First-principles data

* InAl2BSb4 (R3m): LDA volume per atom 26.9 A^3/atom